When Zr4NbZn3 in P4/mmm is calculated with DFT (r2SCAN), the zz component of the Nb electric-field-gradient tensor in its principal axis system is 6.55 ×10²¹ V/m², the EFG asymmetry parameter η at the Nb site is 0.00, the absolute value of eQV_zz/h at the niobium nucleus is 50.7 MHz and the position of the highest-frequency peak in the niobium NQR spectrum is 8.45 MHz.